formula	symmetry	system	functional	result
InTe2	P-3m1	+1% biaxial strain in the (10-10) plane, other dimensions held	r2SCAN+SOC	density of states within about 0.2 eV of the Fermi level 0.569 states/eV per atom; mean Fermi velocity 6.661 10⁵ m/s
MoReO6	P4/mmm, #123	-	r2SCAN	density of states within about 0.2 eV of the Fermi level 0.160 states/eV per atom